| Crystal | Symmetry | Method | Result |
|---|---|---|---|
| Y(SeO₃)₂ | P2₁/c | DFT-r2SCAN | rms displacement along one axis at 298 K (Y) 0.084 Å; rms displacement along one axis at 298 K (Se) 0.089 Å; rms displacement along one axis at 298 K (O) 0.116 Å |
| Sr3AcFe2O8 | Amm2 | r2SCAN+U | rms displacement along one axis at 298 K (Sr) 0.077 Å; rms displacement along one axis at 298 K (Fe) 0.062 Å; rms displacement along one axis at 298 K (Ac) 0.069 Å; rms displacement along one axis at 298 K (O) 0.087 Å |
| BaPt(PO4)2 | C2/m | DFT-r2SCAN | rms displacement along one axis at 298 K (Ba) 0.105 Å; rms displacement along one axis at 298 K (Pt) 0.061 Å; rms displacement along one axis at 298 K (P) 0.068 Å; rms displacement along one axis at 298 K (O) 0.097 Å |
| MgS | R3m | DFT-r2SCAN | rms displacement along one axis at 298 K (Mg) 0.111 Å |
| Cs2Pt3Se4 | Fmmm | r2SCAN+rVV10 | rms displacement along one axis at 298 K (Cs) 0.153 Å; rms displacement along one axis at 298 K (Pt) 0.122 Å; rms displacement along one axis at 298 K (Se) 0.129 Å |
| AgCuVO₄ | I-4 | DFT-r2SCAN | rms displacement along one axis at 298 K (Ag) 0.138 Å; rms displacement along one axis at 298 K (Cu) 0.112 Å; rms displacement along one axis at 298 K (V) 0.102 Å; rms displacement along one axis at 298 K (O) 0.126 Å |
| LiIO₃ | P6₃ | DFT-r2SCAN | rms displacement along one axis at 298 K (Li) 0.132 Å; rms displacement along one axis at 298 K (I) 0.088 Å; rms displacement along one axis at 298 K (O) 0.116 Å |
| BaAg₂SiSeS₃ | P1 | DFT-r2SCAN | rms displacement along one axis at 298 K (Ag) 0.178 Å; rms displacement along one axis at 298 K (Ba) 0.118 Å; rms displacement along one axis at 298 K (Si) 0.098 Å; rms displacement along one axis at 298 K (Se) 0.111 Å; rms displacement along one axis at 298 K (S) 0.114 Å |
| Zn₄MnTe₄Se | I-4 | r2SCAN+rVV10 | rms displacement along one axis at 298 K (Zn) 0.124 Å; rms displacement along one axis at 298 K (Mn) 0.125 Å; rms displacement along one axis at 298 K (Te) 0.109 Å; rms displacement along one axis at 298 K (Se) 0.103 Å |
| SrBi2O4 | I41 | DFT-r2SCAN | rms displacement along one axis at 298 K (Sr) 0.114 Å; rms displacement along one axis at 298 K (Bi) 0.105 Å; rms displacement along one axis at 298 K (O) 0.133 Å |
| Cu₂ZnGeSe₂S₂ | Fmm2 | DFT-r2SCAN | rms displacement along one axis at 298 K (Cu) 0.123 Å; rms displacement along one axis at 298 K (Zn) 0.110 Å; rms displacement along one axis at 298 K (Ge) 0.087 Å; rms displacement along one axis at 298 K (Se) 0.094 Å; rms displacement along one axis at 298 K (S) 0.093 Å |
| RbAs | P212121 | r2SCAN+rVV10 | rms displacement along one axis at 298 K (Rb) 0.177 Å; rms displacement along one axis at 298 K (As) 0.141 Å |
| Ag₂Ga₂TeSe₃ | C2 | r2SCAN+rVV10 | rms displacement along one axis at 298 K (Ag) 0.185 Å; rms displacement along one axis at 298 K (Ga) 0.118 Å; rms displacement along one axis at 298 K (Te) 0.129 Å; rms displacement along one axis at 298 K (Se) 0.127 Å |
| SrLaO₂(O₂) | Cm | DFT-r2SCAN | rms displacement along one axis at 298 K (Sr) 0.089 Å; rms displacement along one axis at 298 K (La) 0.080 Å; rms displacement along one axis at 298 K (O) 0.117 Å |
| MgTe | R3m | r2SCAN+rVV10 | rms displacement along one axis at 298 K (Mg) 0.145 Å; rms displacement along one axis at 298 K (Te) 0.134 Å |
| ErCrO₄ | I4₁22 | r2SCAN+U | rms displacement along one axis at 298 K (Er) 0.067 Å; rms displacement along one axis at 298 K (Cr) 0.065 Å; rms displacement along one axis at 298 K (O) 0.093 Å |